Computed values

We ran r2SCAN+rVV10 on Na2BaSnTe4 (I-42m) (metal: Na) and found that its reduction limit against Na is 1.52 V, its capacity for Na of the first step of reduction is 21 mAh/g, its oxidation limit against Na is 1.70 V and its capacity for Na of the first step of oxidation is 22 mAh/g. When NaBH3 (C2/m, #12) (metal: Na) is calculated with r²SCAN, the reduction limit against Na is 0.10 V, the capacity for Na of the first step of reduction is 849 mAh/g, the oxidation limit against Na is 0.10 V and the capacity for Na of the first step of oxidation is 202 mAh/g.